With r2SCAN, we obtain for ScMg2 in Cmcm, #63 a DOS at EF of 0.82 per eV per atom.
With r2SCAN, we obtain for Pt2GaBi in P21/m a DOS at EF of 0.42 per eV per atom.
Calculations on Rh5Pt12Ag in C2/m, #12 with r2SCAN yield a DOS at EF of 1.20 per eV per atom.
Calculations on Lu2Ni12P7 in P-6, #174 with r2SCAN yield a DOS at EF of 0.47 per eV per atom.